rhombohedral Ni3S2 | r2SCAN | lowest Γ-point phonon frequency excluding acoustic modes (imaginary reported as negative) 192.9 cm⁻¹